Simulation summary

Q: What does DFT (r2SCAN) give for Ba5Pd6 [#65]?
A: The permittivity at 633 nm (ε1) is 3.0 and the permittivity at 633 nm (ε2) is 11.

Task: estimate the DFT (r2SCAN) result for Sc6PS2 [#12].
Answer: electrons per atom (filled shells, Sc 3d) 1.9, band centre from the Fermi level (filled shells, Sc 3d) -1.88 eV, electrons per atom (filled shells, P 3p) 4.0, band centre from the Fermi level (filled shells, P 3p) -3.34 eV, electrons per atom (filled shells, S 3p) 4.7 and band centre from the Fermi level (filled shells, S 3p) -5.31 eV

Q: What does r2SCAN+U+rVV10 give for Rb2PbMnCl6 [#225]?
A: The volume is 29.9 Å³/atom.

Q: What does DFT (r2SCAN) give for Cr5Ge3B [#193]?
A: The site moments (Ge) is -0.11 μB and the site moments (B) is -0.21 μB.

Task: estimate the DFT (r2SCAN) result for Mg5Au6 [Immm].
Answer: states at the Fermi level per eV per atom of its element (Au 5d) 0.047

Task: estimate the r2SCAN+rVV10 shifted to the HSE06 gap result for Yb(NO3)3 [#14].
Answer: onset of direct absorption at 1 per μm 4.12 eV, calculated onset above band gap 0.02 eV, onset of direct absorption at 10 per μm 4.39 eV, direct absorption at 589 nm 0.00 per μm and efficiency of an ideal solar cell 0.5 μm thick by direct absorption 0.0 %

Q: What does hybrid DFT (HSE06) give for MgZnNiMnTi4O12 [P1]?
A: The sizes of the largest moments within atomic spheres (Mn) is 4.13 μB and the sizes of the largest moments within atomic spheres (Ni) is 1.71 μB.

Q: What does hybrid DFT (HSE06) give for C10H23N2O2PS2 [P-1]?
A: The calculated band gap is 4.81 eV.

Q: What does DFT (r2SCAN) give for Y2IrAgAl4 [#38] (remark: metallic, and in good metals electrons carry most of the heat)?
A: The bulk over shear modulus is 1.67, the longitudinal sound speed is 5.21 km/s, the transverse sound speed is 3.01 km/s, the mean sound speed is 3.34 km/s, the Debye temperature is 371 K and the minimum lattice thermal conductivity is 0.87 W/(m K).

Q: What does DFT (r2SCAN) give for V2CoPt2 [#12]?
A: The volume is 13.7 Å³/atom.

Q: What does r2SCAN + spin-orbit coupling give for C13H4O2S5 [P-1]?
A: The valence spin splitting is 0.00 meV, the valence spin splitting coefficient α is 0.00 eV Å, the conduction spin splitting is 0.00 meV and the conduction spin splitting coefficient α is 0.00 eV Å.

Task: estimate the r2SCAN+rVV10 result for PtAt2Br2 [Cmmm].
Answer: volume 31.3 Å³/atom